We ran hybrid DFT (HSE06) on the BiMg8(110) surface (I4/mmm, tetragonal) (thickness t = 13.7 Å) and found that its work function is 3.78 eV. We ran HSEsol on the C2TiV(11-20) surface (P6_3/mmc, hexagonal) (thickness t = 6.0 Å) and found that its work function is 3.81 eV.